First-principles data

Within HSE06 on r²SCAN geometries, an O atom (bonded to 1 In and 2 Zn; 3.11 Å from the defect) at interstitial H (charge -1; as H on metal; nearest metals In at 1.8 Å, In at 2.1 Å, Zn at 2.9 Å, In at 3.4 Å and In at 3.5 Å) in reduced-density amorphous InGaZnO4 (ρ = 5.53 g cm⁻³) (remark: such values missed their lab check; a learned potential made the glass; usually not the lowest form at this charge) is found to have an electric quadrupole coupling constant C_Q of the O-17 nucleus of 4.77 MHz.